DFT results

crystal & system & theory & remark & result \\
\hline
O_3≡Ge• center near the Ge(001)/nitrided GeO$_2$ interface & 5.1 Å into the amorphous GeO2 from interface 1, total charge 0, reaction: Ge• + H2O → Ge-OH + H & LC-ωPBE & one path at one site in one model; the released atom ends up bonded, not free; an end point may not be fully relaxed; more than one step, with one saddle converged; not checked against measurements & energy of the transition state relative to the neutral dangling bond alone and H2O in the gas 1.57 eV \\
Si DB backed by three O atoms near the Si(001)/SiO$_2$ interface & 3.1 Å into the amorphous SiO2 from interface 1, total charge 0, reaction: Si• + H2O → Si-OH + H & DFT-HSE06 & one path at one site in one model; the bonds that change differ from those named; the released atom ends up bonded, not free; not checked against measurements & energy of the transition state relative to the neutral dangling bond alone and H2O in the gas 0.12 eV; energy of the final state relative to the neutral dangling bond alone and H2O in the gas -1.54 eV \\